First-principles data

bare W(110), trichloro(propyl)silane adsorbed, 1.13 nm² cell, gas at 10 Pa by transition-state theory on rev-vdW-DF2//r2SCAN+rVV10 (remark: this method missed its lab check on desorption) → log10 of the equilibrium fractional coverage by the intact molecule, ignoring reactions (250 °C) -6.2